## Zr$_{3}$O (P6$_{3}$22, #182)
r2SCAN + Boltzmann transport with electron-phonon scattering results
remark: this method missed its lab check
electrical resistivity due to phonon scattering at 295 K, current along a: 182 uOhm cm
electrical resistivity due to phonon scattering at 295 K, current along c: 67.4 uOhm cm
resistivity due to phonon scattering at T = 295 K (1/σ$_{avg}$, with σ averaged over directions): 116 uOhm cm
electron mean free path λ at 295 K, from the ρλ product and the phonon-limited resistivity: 1.92 nm

## low-density amorphous InGaZnO$_{4}$ (4.75 g/cm³), Zn atom (bonded to 4 O; to 5 O without the defect; 2.51 Å from the defect) at an O vacancy holding one H (charge +1; as H on metal; the missing O was bonded to 1 In, 2 Ga and 1 Zn; nearest metals Ga at 1.9 Å, Ga at 2.2 Å, In at 2.3 Å, Zn at 2.5 Å and Ga at 3.0 Å)
DFT (r2SCAN) results
remark: not checked against measurements; a learned potential made the glass; without the cell's charged background, about 0.2 eV higher per unit of positive charge; with the core hole its sign may differ
initial-state Zn 1s core-level binding energy shift relative to the Zn average in the defect-free film: 0.66 eV
change in the atom's initial-state Zn 1s binding energy on introducing the defect: 0.37 eV